HSE06 (relaxed in HSE06) predicts that (2H)_O in low-density a-InGaZnO4 (density 5.24 g/cm³) (remark: a learned potential made the glass; not checked against measurements; the RPA puts such levels lower in energy) has a standard deviation over sites of the transition level (+2/0) of 0.09 eV and a standard deviation over sites of the transition level (+2/0, after any downhill hop at each charge) of 0.27 eV.